HfGa4C4 (space group P-3m1) by r²SCAN → bulk elastic modulus 165 GPa